First-principles data

| Compound | Space group | System | Method | Result |
|---|---|---|---|---|
| ZrTiNbN₃ | Imm2, no. 44 | neutral point defect V_Zr, calculated in a cell of 30 atoms | DFT (LDA) | density of states within about 0.4 eV of the Fermi energy 0.367 states/eV per atom |
| vanadium monoboride | - | slab cut parallel to the (001) plane, approximately 9 Å thick, with W on the outermost V sites | DFT-PBE | density of states within about 0.2 eV of the Fermi energy 0.558 states/eV per atom |
| Hf₁₂CoAgBi₄ | P-62m, no. 189 | - | DFT-PBE | heat of formation -0.19 eV per atom |
| SrBiO2Br | Cmcm | (100) surface, 8.8 Å film | DFT-PBE | γ_surf 0.82 J m-2 |
| (010)-oriented HfTaNbC₃ surface | Imm2, no. 44 | film thickness 6.7 Å | DFT-PBE | work function 3.46 eV |
| InGa₂Al₃P₆ | Cm, no. 8 | - | PET-MAD-S 1.6 (machine-learned potential) | θD from elastic constants 428.2 K |
| (100)-oriented PdNiSi₂ surface | P2₁, no. 4 | film thickness 9.0 Å | DFT-PBEsol | density of states within about 0.2 eV of the Fermi energy 0.342 states/eV per atom |
| wulfenite (lead(II) molybdate) | I4₁/a, no. 88 | (001)-oriented surface, film thickness 6.0 Å | DFT-r2SCAN | mean nearest-neighbour distance 1.886 Å; extent of the slab's atomic coordinates along the surface normal 4.697 Å; separation of the closest pair of atoms 1.725 Å |
| M'-LuTaO4 | P2/c | (010) surface, 16.2 Å film | DFT-PBEsol | γ_surf 0.73 J m-2 |
| ordered W₀.₅Mo₀.₅Se₁.₅S₀.₅ | P3m1, no. 156 | - | r²SCAN+D3(BJ) | atomic volume 19.8 Å³ per atom |
| TaWMoP₃ | P3m1, no. 156 | neutral point defect V_P (next to 3 Mo and 3 Ta), relative to the pure elements, supercell of 24 atoms | DFT-PBE | energy of formation 3.40 eV |
| ThSb | - | (001) film, about 13 Å thick | DFT-PBEsol | density of states within about 0.2 eV of the Fermi energy 0.801 states/eV per atom |